Compound & Symmetry & Method & Theoretical excess of the optical onset over the energy gap [eV] & Threshold energy for direct absorption of 10 per micrometer [eV] & α$_{dir}$(589 nm) [per μm] & Ideal solar cell efficiency η (thickness L = 0.5 μm, direct absorption) [%] \\
\hline
Au$_{2}$O(TeO$_{3}$)$_{2}$ & Pba2 & r²SCAN+rVV10 shifted to the HSE06 gap & 0.59 & 3.74 & 0.00 & 3.0 \\